DFT results

Calculations on AgCu2AsS4 (I-4) with r²SCAN+rVV10 yield a shear elastic modulus of 25 GPa and an elastic modulus (E) of 67 GPa.
Calculations on Cu<sub>3</sub>Ga<sub>5</sub>Mn<sub>8</sub> (P4/mmm, no. 123) with r2SCAN yield a volume per atom of 13.8 Å³ per atom.
Calculations on LiHgTl3Sb4 (P-43m) with r²SCAN+rVV10 yield a volume per atom of 32.8 Å³ per atom.
Calculations on CuMgZn<sub>3</sub> (Fm-3m, no. 225) with r2SCAN yield a volume per atom of 14.7 Å³ per atom.
With PBEsol, we obtain for CoCr<sub>5</sub>Ga<sub>3</sub> (I4mm, no. 107) a volume per atom of 12.0 Å³ per atom.
Calculations on Cs<sub>4</sub>HI<sub>3</sub>O (P4mm, no. 99) with diffusion Monte Carlo on cohesion (with LDA's fixed nodes) yield a cohesive energy E<sub>coh</sub> from diffusion quantum Monte Carlo of 3.05 eV/atom.
With r2SCAN, we obtain for Ca5Al6O14 (Cmc21) a bulk modulus B<sub>0</sub> of 112 GPa.
With r²SCAN+U, we obtain for MnO(OH)·H<sub>2</sub>O (P1, no. 1) (remark: the magnetic order is undecided) a net spin moment of 0.19 Bohr magnetons per atom.